* pristine Cu(111), one impact of a neutral 25 eV O atom, target at 0 K, bombarded at normal incidence, line of incidence 0.71 and 1.90 Å from two Cu atoms in the top surface plane, depth zero at the highest host atom, negative on the vacuum side: r2SCAN molecular dynamics (remark: the total energy wasn't well conserved; one trajectory, not a mean) ΔE_pot at 93 fs 9.32 eV, ΔE_pot at 514.3 fs 3.37 eV
* TiN(100) after 5.6 per nm² N-to-2 O replacements on the bare surface, recoil ejection of Ti from the surface, kick along the outward normal to the Ti atom, which has 1 Ti-N and 4 Ti-O bonds to the surface and is outermost, 0.71 nm² cell at 0 K, one trajectory after a recoil of 14.67 eV: r2SCAN molecular dynamics ΔE_pot at 7.14 fs 1.44 eV, ΔE_pot at 14.86 fs 3.84 eV, ΔE_pot at 22.29 fs 5.80 eV, ΔE_pot at 33.24 fs 8.34 eV, ΔE_pot at 46.69 fs 9.26 eV, ΔE_pot at 59.98 fs 10.34 eV